We ran rev-vdW-DF2 on the band of the C-C stretch of CH2 bonded to two C (mixed with the bend of CH bonded to two C and Ru; one mode per cell) at the reacting site after the step Ru(chd)(CO)3 → Ru(chd)(CO)2* + CO (chd = 1,3-cyclohexadiene) on (101)-oriented alpha-cristobalite SiO₂ with 4.9 Q3 Si-OH surface sites per nm² (cell area 1.6 nm²) (remark: not checked against measurements; the product may have lower forms) and found that its infrared intensity per cell for polarization perpendicular to the surface is 3.5 km/mol.

When the band of the Ru-N stretch of NH bonded to Ru and Si (mixed with the skeletal bend at Si bonded to four N; one mode per cell) at the reacting site after the step N-H* + Ru(EtCp)(dmpd) → N-Ru(EtCp)* + Hdmpd (dmpd = 2,4-dimethylpentadienyl) on (0001) face of beta-Si₃N₄ carrying 6.0 NH₂ sites and 6.0 NH sites per nm² (cell area 1.5 nm²) is calculated with GGA-PBEsol (remark: not checked against measurements; the product may have lower forms; less sure, as it couples to atoms that were held; rough, from few k-points), the infrared band strength per cell, summed over the two in-plane axes is 10 km/mol.

We ran GGA-PBEsol on the band of the antisymmetric Mo-F stretch of F bonded to Mo (one mode per cell) at the reacting site after the step MoF6 → MoF5* + F* on bare α-Al₂O₃(0001) slab (cell area 1.4 nm²) (remark: not checked against measurements; the product may have lower forms; less sure, as it couples to atoms that were held) and found that its infrared intensity per cell for polarization perpendicular to the surface is 0.4 km/mol.

When the band of the antisymmetric Si-Cl stretch of Cl bonded to Si (3 modes per cell) at the reacting site before the step O-Si(SiCl3)Cl2* + H2O → O-Si(SiCl3)Cl(OH)* + HCl (earlier: Si2Cl6 binds at O-H and loses Cl as HCl; SiCl3 = trichlorosilyl) on amorphous InGaZnO₄ with a surface OH density of 6.9 nm⁻² (cell area 1.2 nm²) is calculated with GGA-PBEsol (remark: not checked against measurements; one small patch, and a learned potential made the glass; rough, from few k-points), the infrared band strength per cell, summed over the two in-plane axes is 310 km/mol.

We ran GGA-PBEsol on the band of the C-Si stretch of SiH3 bonded to C (mixed with the skeletal bend at C bonded to four Si; one mode per cell) at the reacting site after the step SiH4(g) → SiH3* + H* (at the two atoms of one dimer (bare Si and bare C)) on silicon (001) (clean, 2x1 reconstruction) (cell area 2.4 nm²) (remark: not checked against measurements; another conformer than in r2SCAN+rVV10; the product may have lower forms; rough, from few k-points) and found that its infrared band strength per cell, summed over the two in-plane axes is 170 km/mol.

We ran GGA-PBEsol on the band of the bend of OH bonded to two Zr (the higher in wavenumber of 2 such; 3 modes per cell) at the reacting site after the step O-H* + SiMe3(NMe2) → O-SiMe3* + HNMe2 on hydroxylated monoclinic ZrO₂(001) (bridging OH density 7.5 nm⁻²) (cell area 1.1 nm²) (remark: not checked against measurements; the product may have lower forms; rough, from few k-points) and found that its infrared band strength per cell, summed over the two in-plane axes is 420 km/mol.

When the band of the antisymmetric C-H stretch of CH3 bonded to N (the higher in wavenumber of 2 such; 6 modes per cell) at the reacting site after the step Hf(NEtMe)4 → Hf(NEtMe)3* + NEtMe* on bare Ge(100), with buckled dimers (p(2×2)) (1.3 nm² cell) is calculated with GGA-PBEsol (remark: not checked against measurements; another conformer than in r2SCAN+rVV10; the product may have lower forms), the infrared intensity per cell for polarization perpendicular to the surface is 16 km/mol.

We ran GGA-PBEsol on the band of the symmetric N-C stretch of CH3 bonded to N (one mode per cell) at the reacting site after the step SiMe3(NMe2) → SiMe3* + NMe2* on bare InP(110) (1.5 nm² cell) (remark: not checked against measurements; the product may have lower forms; rough, from few k-points) and found that its infrared band strength per cell, summed over the two in-plane axes is 110 km/mol.